Calculated properties

We ran r²SCAN on Au substituting for Nb (5-fold site) in Ba2Nb5O9 in P4/mmm (1 in 10) (remark: doubtful: the result may have an error that comes from the set-up or the analysis) and found that its mean distance from the doped site to its 5 nearest neighbours is 2.418 Å.